crystal	symmetry	system	functional	remark	result
MgV2O6	C2/m	-2.4% biaxial strain in the (010) plane, other dimensions held	PBEsol+DMFT	-	largest long-lived d-shell local moment in the paramagnetic state 0.089 Bohr magnetons; largest equal-time local magnetic moment of any d shell 1.462 Bohr magnetons
Sn2WS5Se	P3m1	-	rVV10	-	ΔE_f -0.41 eV/atom
triclinic Zr₂SnS₅Te	No. 1	-	HSE06+D3(BJ)	-	calculated bandgap energy 0.89 eV
orthorhombic Li₂CuBi	No. 63	-	HSE06	doubtful	calculated minimum direct band gap 0.476 eV
tetragonal LuCoC	No. 131	-	BEEF-vdW	-	density of states N(E) averaged over approximately E_F ± 0.4 eV 0.638 states/eV per atom; spin polarization near the Fermi level -27.15 %; maximum atom-resolved spin moment 0.499 Bohr magnetons
monoclinic Ba₂SiSe₅	No. 8	-	PBEsol	-	average volume per atom 29.6 A^3/atom
cubic ZrIrCuIn	No. 216	-	PET-MAD-S 1.6 (machine-learned potential)	-	ΔE_f -0.50 eV/atom
hexagonal AgPdGa	No. 187	-	r2SCAN	-	basal-plane ρλ 8.565 10⁻¹⁶ Ω m²; ρλ figure of merit for c-axis transport 11.37 10⁻¹⁶ Ω m²
YCu2Ag2Zn2	Imm2	-	GAM	-	ΔE_f -0.06 eV/atom
trigonal Pt₂Se₃Te	No. 156	at 2 GPa	rVV10	-	density of states N(E) averaged over approximately E_F ± 0.2 eV 0.324 states/eV per atom
tetragonal NaMgAsO₄	No. 82	-	SevenNet-0 (machine-learned potential)	-	lowest optical phonon frequency at Γ (imaginary shown as negative) 138.1 cm-1
tetragonal MgTaAu₂	No. 139	on the lattice of MgTaIr2	PBEsol	-	ab-plane electron-phonon resistivity at 300 K 19.27 μΩ-cm; ρ_c (phonon-limited, 300 K) 29.71 μΩ-cm; electron-phonon coupling parameter 0.505; electronic mean free path ℓ at 300 K 5.162 nm